DFT results

MnNi2Ge2 (001) [Cmcm], film thickness 14.9 Å; GGA-PBEsol; density of states within about 0.2 eV of the Fermi level: 0.580 states/eV per atom; spin polarisation near the Fermi level: -0.64 %; largest spin moment on one atom: 3.369 μB
AlTaCSi (11-20) [R3m], film thickness 7.6 Å; GGA-PBEsol; density of states within about 0.2 eV of the Fermi level: 0.228 states/eV per atom
MnP-type RhGe; GGA-PBE; density of states within about 0.2 eV of the Fermi level: 0.435 states/eV per atom
Zr2N (001) [P4_2/mnm], film thickness 4.9 Å; LDA; density of states within about 0.2 eV of the Fermi level: 0.976 states/eV per atom
ordered Hf0.5Zr0.25Ti0.25N (010) [C2/m], film thickness 7.9 Å; GGA-PBEsol; density of states within about 0.2 eV of the Fermi level: 0.561 states/eV per atom
MoPt2-type VNi2 (010), film thickness 7.0 Å; PW91; density of states within about 0.2 eV of the Fermi level: 1.236 states/eV per atom
TiNbCN [R3m]; optB86b-vdW; density of states within about 0.2 eV of the Fermi level: 0.357 states/eV per atom; mean Fermi velocity: 6.113 10⁵ m/s
TiGeSi [Fdd2]; GGA-PBEsol; density of states within about 0.2 eV of the Fermi level: 0.363 states/eV per atom
IrGe [Pnma]; r²SCAN+SOC; density of states within about 0.2 eV of the Fermi level: 0.519 states/eV per atom
AuGa2, (111) surface slab, approx. thickness 14 Å, In instead of the outermost Ga; GGA-PBEsol; density of states within about 0.2 eV of the Fermi level: 0.401 states/eV per atom
ScOs2 (10-10) [P6_3/mmc], film thickness 4.5 Å; GGA-PBEsol; density of states within about 0.2 eV of the Fermi level: 1.486 states/eV per atom
α-ThSi2-type LaSi2 (100) [I4_1/amd], film thickness 10.7 Å; r²SCAN+SOC; density of states within about 0.2 eV of the Fermi level: 0.489 states/eV per atom
In2AlNSb2 [I-4m2]; r²SCAN; density of states within about 0.2 eV of the Fermi level: 0.266 states/eV per atom
TiVSi4 (110) [F222], film thickness 8.1 Å; GGA-PBE; density of states within about 0.2 eV of the Fermi level: 0.641 states/eV per atom
NbSSe [R3m], 2D sheet, 4-layer; MS2; density of states within about 0.2 eV of the Fermi level: 0.869 states/eV per atom
Ir3Rh [C2/m], (010) surface, 8.1 Å film; GGA-PBEsol; density of states within about 0.2 eV of the Fermi level: 1.284 states/eV per atom
lacunar spinel Mo4GaSe8 (001), film thickness 10.1 Å; GGA-PBEsol; density of states within about 0.2 eV of the Fermi level: 0.387 states/eV per atom; spin polarisation near the Fermi level: -6.21 %; largest spin moment on one atom: 0.117 μB
α-Ga (100), film thickness 9.1 Å; BLYP (remark: doubtful); density of states within about 0.2 eV of the Fermi level: 0.410 states/eV per atom
ZrPtSi2 [Pmn21], (100) surface, 4.1 Å film; r²SCAN; density of states within about 0.2 eV of the Fermi level: 0.415 states/eV per atom
ThCu2 (10-11) [P6/mmm], film thickness 10.1 Å; LDA; density of states within about 0.2 eV of the Fermi level: 0.876 states/eV per atom
Ti2Te2P [R-3m], sheet, 1 layer; PBE+D3(BJ); density of states within about 0.2 eV of the Fermi level: 0.509 states/eV per atom
rhombohedral perovskite LaCuO3 (11-20), film thickness 5.5 Å; LDA; density of states within about 0.2 eV of the Fermi level: 0.567 states/eV per atom
PdNiSi2 [Pmn21], (010) surface, 16.0 Å film; AM05; density of states within about 0.2 eV of the Fermi level: 0.380 states/eV per atom
Co2B (101) [I4/mcm], film thickness 6.4 Å; GGA-PBEsol; density of states within about 0.2 eV of the Fermi level: 1.225 states/eV per atom; spin polarisation near the Fermi level: -58.95 %; largest spin moment on one atom: 1.239 μB